First-principles data

Q: What does r2SCAN give for W₃CoB₃ (space group No. 63)?
A: The ΔE_f is -0.4 eV per atom.

Task: estimate the r2SCAN result for CaPtZn2 (space group Cmcm).
Answer: nearest-neighbour bond length d(Pt–Zn) 2.61 Å and nearest-neighbour bond length d(Ca–Pt) 2.89 Å

Task: estimate the r2SCAN result for Ti₆ZnIn (space group No. 200).
Answer: average QTAIM atomic volume of Ti 14.5 Å³, average QTAIM atomic volume of Zn 22.6 Å³ and average QTAIM atomic volume of In 26.6 Å³

Task: estimate the r2SCAN result for SrTaF₆ (space group No. 166).
Answer: largest magnetic moment from the spin density integrated over an atomic sphere 0.39 μ_B

Task: estimate the r²SCAN+rVV10 result for TlCuTiTe₃ (space group No. 11).
Answer: mean Bader effective charge Q_B of Tl 0.50 e, mean Bader effective charge Q_B of Cu 0.15 e, mean Bader effective charge Q_B of Ti 1.50 e and mean Bader effective charge Q_B of Te -0.72 e

Task: estimate the r2SCAN result for Cr5Fe (space group Cmmm).
Answer: average QTAIM atomic volume of Cr 12.3 Å³ and average QTAIM atomic volume of Fe 13.6 Å³

Task: estimate the r²SCAN+rVV10 result for Ca₆S₅ (space group No. 12).
Answer: CBM effective mass 0.61 mₑ

Task: estimate the r2SCAN result for La₂NiPt₆Ge (space group No. 12).
Answer: imaginary dielectric function ε_2 (interband only) at 3 eV 13 and imaginary dielectric function ε_2 (interband only) at 5 eV 6.9

Q: What does HSE06 give for Cs₂Ag(CO₃)₂ (space group No. 12)?
A: The calculated E_g is 1.8 eV.

Q: What does r2SCAN give for Hf₃Rh₂C₂ (space group No. 139)?
A: The average QTAIM atomic volume of Hf is 11.8 Å³, the average QTAIM atomic volume of Rh is 19.6 Å³ and the average QTAIM atomic volume of C is 12.2 Å³.

Q: What does r2SCAN give for PtIn₆Ga₂O₈ (space group No. 225)?
A: The electron effective mass for density of states calculations is 0.14 mₑ, the N_C (300 K) is 1.3e+18 cm⁻³, the energy difference between the first and second conduction bands is 3.12 eV, the effective hole mass is 5.5 mₑ, the hole DOS mass m_dh is 29 mₑ and the effective density of states for holes at room temperature is 3.9e+21 cm⁻³.

Q: What does r2SCAN give for Li₄TaNb₃O₁₂ (space group No. 146)?
A: The B_0 is 121 GPa.

Q: What does r²SCAN+rVV10 give for Ba₂ScGaS₅ (space group No. 36)?
A: The VB1–VB2 splitting is 0.00 eV.

Task: estimate the HSE06 result for Cs₂MoI₂Cl₄ (space group No. 139).
Answer: calculated E_g 1.3 eV

Task: estimate the r2SCAN result for Sr₃In₂ (space group No. 15).
Answer: spectral extent of optical hyperbolicity 0.00 eV and average imaginary part of the interband relative permittivity (800–2500 nm) 30

Q: What does r²SCAN+U give for Mg₃Ti₉O₂₀ (space group No. 1)?
A: The valence band edge splitting ΔE_v between spin channels is 0.32 eV and the width of the fully spin-polarized energy window above the CBM is 0.04 eV.

Task: estimate the r²SCAN+rVV10 result for KSr₃Br₇ (space group No. 63).
Answer: atomic volume 36 Å^3/atom

Task: estimate the r²SCAN+rVV10 shifted to the HSE06 gap result for NbCl4 (space group C2/m).
Answer: index of refraction at 589 nm approximately perpendicular to the bc-plane 2.07, refractive index n for 589 nm light polarised at 5° to the c axis 2.52 and RI at 589 nm (along b) 2.62

Q: What does r2SCAN give for MnAl₂ (space group No. 141) (remark: metallic, and in good metals electrons carry most of the heat)?
A: The B/G is 1.29, the v_l is 6.76 km/s, the transverse sound velocity is 4.17 km/s, the average acoustic velocity is 4.60 km/s, the T_D is 566 K and the κ_min is 1.4 W/mK.

Q: What does r2SCAN give for Ca₂YTaN₄ (space group No. 10)?
A: The G-modulus is 126 GPa, the E is 302 GPa, the lateral contraction ratio ν is 0.20, the mass per unit volume is 6.31 g cm⁻³, the bulk modulus of elasticity is 168 GPa and the universal anisotropy factor A_U is 0.13.

Q: What does HSE06 give for Gd3(SeO3)4F (space group P63mc)?
A: The calculated E_g^dir is 5.59 eV.

Task: estimate the r2SCAN result for Sc₄NiRh₂Pd (space group No. 166).
Answer: atomic volume 17 Å^3/atom

Q: What does r2SCAN give for CeCd3P3 (space group P63/mmc)?
A: The average QTAIM atomic volume of Ce is 20.9 Å³, the average QTAIM atomic volume of Cd is 21.6 Å³ and the average QTAIM atomic volume of P is 27.6 Å³.

Q: What does r2SCAN give for Hf₆AuBi₂ (space group No. 189)?
A: The elastic stiffness C11 is 201 GPa, the elastic stiffness C12 is 95.1 GPa, the elastic stiffness C13 is 92.2 GPa, the elastic stiffness C33 is 152 GPa and the elastic stiffness C44 is 68.2 GPa.

Q: What does r2SCAN give for Sc₆SbO₁₂ (space group No. 148)?
A: The density of states at the Fermi energy including spin-orbit interaction is 0.41 per eV per atom.

Q: What does r2SCAN give for Ca₂CuIrN₂ (space group No. 47)?
A: The nearest-neighbour bond length d(Cu–N) is 1.85 Å, the nearest-neighbour bond length d(Ir–N) is 1.85 Å and the nearest-neighbour bond length d(Ca–N) is 2.51 Å.

Task: estimate the r2SCAN result for MgInGa₂ (space group No. 59).
Answer: nearest-neighbour bond length d(Mg–Ga) 2.90 Å and nearest-neighbour bond length d(In–Ga) 3.10 Å

Q: What does r²SCAN+rVV10 give for Ba₃Bi₂Se₆ (space group No. 12)?
A: The elastic stiffness C11 is 63.4 GPa, the elastic stiffness C12 is 34.1 GPa, the elastic stiffness C13 is 35.5 GPa, the elastic stiffness C22 is 74.1 GPa, the elastic stiffness C23 is 25.2 GPa and the elastic stiffness C33 is 57.5 GPa.

Task: estimate the r2SCAN result for CaAu₆ (space group No. 15).
Answer: Ca 3d PDOS at E_F (states/eV/Ca atom) 0.24 and Au 5d PDOS at E_F (states/eV/Au atom) 0.075

Task: estimate the r²SCAN+rVV10 result for La₆GeAs₅ (space group No. 12).
Answer: La 5d PDOS at E_F (states/eV/La atom) 0.33, La 4f PDOS at E_F (states/eV/La atom) 0.10, Ge 4s PDOS at E_F (states/eV/Ge atom) 0.002, Ge 4p PDOS at E_F (states/eV/Ge atom) 2.49, As 4s PDOS at E_F (states/eV/As atom) 0.003 and As 4p PDOS at E_F (states/eV/As atom) 0.38

Task: estimate the r²SCAN shifted to the HSE06 gap result for CaHfIrO₆ (space group No. 163).
Answer: refractive index in the long-wavelength limit 2.38, high-frequency relative permittivity 5.68, index of refraction at 589 nm 2.96, long-wavelength birefringence 0.265, birefringence at 589 nm 0.596 and photon energy at which the direct absorption coefficient reaches 1 μm⁻¹ 2.10 eV

Task: estimate the r2SCAN result for ZrRuRhIn (space group No. 216).
Answer: Zr 4d PDOS at E_F (states/eV/Zr atom) 0.066, Ru 4d PDOS at E_F (states/eV/Ru atom) 0.15, Rh 4d PDOS at E_F (states/eV/Rh atom) 0.11, In 5s PDOS at E_F (states/eV/In atom) 0.00 and In 5p PDOS at E_F (states/eV/In atom) 0.030